Q: What does RPBE//rev-vdW-DF2 give for vtms adsorbed on Al/Cu-terminated θ-CuAl2(101) (vtms: vinyltrimethylsilane, SiC5H12) (remark: the same calculation in rev-vdW-DF2 missed its lab check)?
A: The adsorbate binding energy (negative = attractive) is 0.17 eV and the formation energy E<sub>f</sub> with respect to gaseous CH<sub>4</sub>, SiH<sub>4</sub> and H<sub>2</sub> is 3.85 eV.

Task: estimate the RPBE//rev-vdW-DF2 result for Ru(CH2CHCHCH2)(PhEt) adsorbed on Ru(0001) precovered with 7.5 H per nm² (1.59 nm² cell, PhEt: ethylbenzene) (remark: the same calculation in rev-vdW-DF2 missed its lab check on clean surfaces; a bond is so stretched that an adsorbate may be little more than its pieces).
Answer: adsorbate binding energy (negative = attractive) -0.33 eV and adsorption energy penalty vs. the clean surface (positive = weaker binding) 0.41 eV

Q: What does RPBE-D3//r2SCAN+rVV10 give for ZnEt2 adsorbed on bare α-Al2O3(1-102) (associative (non-dissociative) adsorption at 0.82 nm⁻²) (remark: not checked against measurements)?
A: The electronic adsorption energy ΔE<sub>ads</sub>, exothermic negative is -1.28 eV.

Task: estimate the r2SCAN+rVV10//rev-vdW-DF2 result for the H<sub>2</sub> adsorbate on the RhAl(110) slab with mixed Al–Rh termination and a pre-existing Cl adlayer of 6.9 atoms/nm² (periodic surface cell of 1.01 square nanometres) (remark: the same calculation in rev-vdW-DF2 missed its lab check on clean surfaces).
Answer: adsorbate binding energy (negative = attractive) -0.37 eV

Q: What does r2SCAN+rVV10 give for Zr(NMe2)4 adsorbed on bare GaAs(110) (associative (non-dissociative) adsorption at 0.74 nm⁻²) (remark: this method missed its lab check)?
A: The electronic adsorption energy ΔE<sub>ads</sub>, exothermic negative is -2.20 eV.

Q: What does r2SCAN+rVV10//rev-vdW-DF2 give for cod adsorbed on Al/Cu-terminated η2-CuAl(001) (axes b < c < a) (cod: 1,5-cyclooctadiene) (remark: the same calculation in rev-vdW-DF2 missed its lab check)?
A: The adsorbate binding energy (negative = attractive) is -1.35 eV and the ΔE<sub>f</sub> [CH<sub>4</sub>(g)/H<sub>2</sub>(g) reference] is 7.86 eV.

Q: What does ωB97M-V//r2SCAN+rVV10 give for SiH2(NHtBu)2 adsorbed on bare hexagonal La2O3(0001) (associative (non-dissociative) adsorption at 0.83 nm⁻²) (remark: not checked against measurements)?
A: The electronic adsorption energy ΔE<sub>ads</sub>, exothermic negative is -1.84 eV.

Q: What does HSE06-D3//r2SCAN+rVV10 give for CO<sub>2</sub> on aminated m-HfO<sub>2</sub>(001) with 3.8 nm⁻² of bridging NH<sub>2</sub> and 3.8 nm⁻² of bridging OH (associative (non-dissociative) adsorption at 0.95 nm⁻²) (remark: not checked against measurements; the surface is metastable, as it has a lower form; at best metastable, as a reacted form is lower in r2SCAN+rVV10)?
A: The electronic adsorption energy ΔE<sub>ads</sub>, exothermic negative is -0.51 eV.